{"formula": "RhF3", "sg": "R-3c, no. 167", "case": "Rh vacancy, at the defect's most favorable μ limit", "xc": "r2SCAN with HSE06 band edges", "formation energy at the VBM for charge state +1 [eV]": 0.18, "formation energy at the VBM for charge state -1 [eV]": 2.90, "formation energy at the VBM for charge state -2 [eV]": 5.08, "formation energy at the VBM for charge state -3 [eV]": 7.65}
{"formula": "GeS", "sg": "Cmcm, no. 63", "xc": "r2SCAN+rVV10", "nearest-neighbour bond length d(Ge–S) [angstrom]": 2.35}
{"formula": "La3NbO7", "sg": "Cmcm, no. 63", "case": "La vacancy migration, ion charge: 3, path: the easiest", "xc": "r2SCAN on a learned potential's paths", "migration energy ΔE_m [eV]": 1.74}
{"formula": "4H-SiC", "case": "B-O pair (B(Si)–O(i))", "xc": "HSE06", "remark": "B_Si–O_i(+1) can rearrange into a lower defect; B_Si–O_i can rearrange into a lower defect", "μ_spin(q = +1) [μ_B]": 0}
{"formula": "Pt0.633Ag0.367S", "sg": "P42/mmc, no. 131", "case": "random solid solution", "xc": "r²SCAN", "volume [Å3/atom]": 20.1}
{"formula": "C12H12BN8Tl", "sg": "P-1, no. 2", "case": "(100) slab, Tl-terminated, with H beneath, from the bulk band edges", "xc": "r2SCAN+rVV10", "CBM depth below vacuum [eV]": 0.95}
{"formula": "GaSb0.978N0.022", "sg": "F-43m", "case": "random alloy", "xc": "HSE06", "calculated band gap E_g [eV]": 0.50}
{"formula": "CsRb2CdH5", "sg": "I4/mcm, no. 140", "case": "H vacancy, Wyckoff position 4c at (0, 0, 0)", "xc": "DD-RSH-CAM", "remark": "further charges may be stable", "trap level E_t − E_v (0/+1) [eV]": 3.55, "trap depth E_c − E_t (0/+1) [eV]": 1.72, "trap level E_t − E_v (-1/0) [eV]": 5.06, "trap depth E_c − E_t (-1/0) [eV]": 0.22}